DFT results

crystal, case, theory, remark, "E_t − E_v (-1/-2), a-In₂O₃ [eV]", "thermodynamic transition level (-1/-2), energy below the conduction band minimum of amorphous In₂O₃ [eV]", "E_t − E_v (-1/-2), a-HfO₂ [eV]", "thermodynamic transition level (-1/-2), energy below the conduction band minimum of amorphous HfO₂ [eV]"
O interstitial near the amorphous HfO₂/amorphous In₂O₃ interface, "interface 2, 2.9 Å into a-In₂O₃, charge +1: bonded to 1 Hf + 2 In, charge -2: bonded to 4 In", HSE06 hybrid DFT, one site in one model; a metastable level; the glass itself may hold the carrier; not converged with the cell's size; its depth differs with its charge; this method missed its lab check, 1.39, 0.64, 1.41, 4.14